CsCl-type nickel monoaluminide(1 1 0) / RPA, on RPBE's structures / adsorption energy ΔE_ads of H at the random-phase approximation (RPA) level: -0.27 eV / ΔE_ads of CO at the RPA level: -0.73 eV / RPA relative adsorption energy Ead(H) − Ead(CO): 0.46 eV
TiPd7Pb2(0 0 1) (No. 139) / RPA, on RPBE's structures / adsorption energy ΔE_ads of H at the random-phase approximation (RPA) level: -0.01 eV
Mg2WPt9(0 0 1) (No. 123) / RPA, on RPBE's structures / adsorption energy ΔE_ads of H at the random-phase approximation (RPA) level: -0.51 eV / ΔE_ads of CO at the RPA level: -1.70 eV / RPA relative adsorption energy Ead(H) − Ead(CO): 1.19 eV
TiGeSi (Cmcm), (010) surface, sites: 1 / RPA, on RPBE's structures / adsorption energy ΔE_ads of H at the random-phase approximation (RPA) level: 0.14 eV
Pd4Cu5Al(1 0 0) (No. 2) / RPA, on RPBE's structures / adsorption energy ΔE_ads of H at the random-phase approximation (RPA) level: -0.30 eV / ΔE_ads of CO at the RPA level: -0.84 eV / RPA relative adsorption energy Ead(H) − Ead(CO): 0.54 eV
Y2Ni5Cu5(0 0 1) (No. 47), sites: 1 / RPA, on RPBE's structures / adsorption energy ΔE_ads of H at the random-phase approximation (RPA) level: -0.70 eV
RuO2 (ruthenium dioxide) (No. 136), (1 1 0) surface plane, sites: 1 / RPA, on RPBE's structures / adsorption energy ΔE_ads of H at the random-phase approximation (RPA) level: -1.22 eV
YMn2Si2(0 0 1) (No. 139), sites: 1 / RPA, on RPBE's structures / adsorption energy ΔE_ads of H at the random-phase approximation (RPA) level: -0.28 eV / adsorption energy ΔE_ads of N at the random-phase approximation (RPA) level: -1.26 eV / ΔΔE_ads(H − N) at the RPA level: 0.98 eV